Computed values

1. SnPb4S5 [C2/m]: r2SCAN meta-GGA (remark: doubtful) me* 0.15 mₑ